transition-state theory on optB88-vdW//r2SCAN+rVV10 gives the reaction Si(nBu)(OH)3 → C4H11O3Si* + H* (by C-H scission; Si(nBu)(OH)3 = butyltrihydroxysilane) on W (110), bare (A = 1.13 nm², P = 10 Pa) (remark: r2SCAN+rVV10 missed its lab check on sticking probabilities; crowded by its periodic images; the adsorbed molecule has a nearly broken bond; with estimated vibrations) a log10(k/s⁻¹) from the adsorbed state at 250 °C of 5.9.